DFT results

When Hf₀.₅Zr₀.₅O₂:Ga (Pca2₁, 6.25% cation-site substitution, 1.56% of O sites vacant for charge balance) ((111) thin film under +2% biaxial strain, one quasirandom Hf₁₅Zr₁₅Ga₂O₆₃ supercell) is calculated with r²SCAN+rVV10, the effective coordination of Ga atoms is 5.1, the mean interatomic distance from Ga to its bonded neighbors is 1.980 Å, the effective coordination of Hf atoms is 6.5, the mean interatomic distance from Hf to its bonded neighbors is 2.132 Å, the effective coordination of Zr atoms is 6.4 and the mean interatomic distance from Zr to its bonded neighbors is 2.142 Å. When GaN (wurtzite), La content 8.33% of cation sites ((0001) thin film under 0% biaxial strain, one quasirandom Ga₄₄La₄N₄₈ supercell) is calculated with r²SCAN+rVV10, the effective coordination of Ga atoms is 4.0, the mean interatomic distance from Ga to its bonded neighbors is 1.956 Å, the effective coordination of La atoms is 4.1, the mean interatomic distance from La to its bonded neighbors is 2.326 Å, the effective coordination of N atoms is 3.8 and the mean interatomic distance from N to its bonded neighbors is 1.961 Å. We ran r²SCAN+rVV10 on layered hexagonal (held flat) GaN with Y on 16.7% of the cation sites (clamped to the wurtzite phase's (0001) plane at +3% biaxial strain, one quasi-random Ga40Y8N48 cell) and found that its effective coordination of Ga atoms is 3.4, its mean interatomic distance from Ga to its bonded neighbors is 1.934 Å, its effective coordination of Y atoms is 4.5, its mean interatomic distance from Y to its bonded neighbors is 2.227 Å, its effective coordination of N atoms is 3.2 and its mean interatomic distance from N to its bonded neighbors is 1.956 Å.